LDA predicts that cubic PtCoMnMg [F-43m] (with the lattice vectors of MgMnRhPt) has a net spin moment of 1.1 μ_B/atom.

LAK predicts that PbTi2SiO6 [Fm-3m] (at 8 GPa) (remark: doubtful) has an average electron effective mass of 0.32 m0.